DFT results

K₄CuAgP₂ in C2/m (+1.5% biaxial strain in the (100) plane, other dimensions held) was studied in PBE, where its electron effective mass equals 0.41 m_e.
PbSrTi₂O₆ in Amm2 (on the lattice of BaSrTi2O6) was studied in revPBE, where its calculated band gap equals 1.98 eV. When Pb0.5Sr0.5TiO3 (alloy) is measured, the optical gap is 3.55 eV (film).
Within SevenNet-0 (machine-learned potential), BiRuAl₂O₆ in R3 is found to have a shear modulus (Hill average) of 60.05 GPa, a Young's modulus (Hill average) of 158.1 GPa, an elastic constant C11 of 253.1 GPa, an elastic constant C12 of 131.2 GPa, an elastic constant C13 of 87.29 GPa and an elastic constant C33 of 195.9 GPa.
A nanosheet of ordered MoTe₁.₅S₀.₅ (+2.4% biaxial strain in its plane) was studied in PBEsol, where its lowest optical phonon at the zone centre (negative if imaginary) equals 83.19 cm⁻¹.
Within PBEsol, FeCo₄Ni₃ in P-4m2 (remark: doubtful) is found to have a formation energy of 0.10 eV/atom.
SnSi7 in Amm2 (+2% biaxial strain in the (001) plane) was studied in GFN1-xTB (tight binding), where its lowest optical phonon at the zone centre (negative if imaginary) equals 48.41 cm⁻¹.
GeSi₆C₇ in R3m (at 4.5 GPa) was studied in vdW-DF-cx, where its density of states within about 0.4 eV of the Fermi level equals 0.205 states/eV per atom.
Sc₄InBN₆ in P3m1 was studied in r2SCAN, where its lattice constant a equals 3.457 Å, its lattice constant c equals 15.52 Å, its density equals 4.027 g/cm³ and its mean distance to the nearest neighbour equals 1.974 Å.